Computed values

Formula & Symmetry & Method & Result \\
\hline
W4S3Se5 & Cm & PBE+D3(BJ) & lattice parameter a 25.71 Å; lattice constant b 3.230 Å; c 5.589 Å; ρ_calc 8.975 g/cm³; avg. NN distance rNN 2.458 Å; interaxial angle β in the conventional cell 102.2 ° \\
L12 VIr3 & - & SCAN & electronic DOS in a window of about ±0.2 eV centered on the Fermi energy 0.456 states/eV per atom; mean carrier speed at the Fermi energy 5.417 10⁵ m/s \\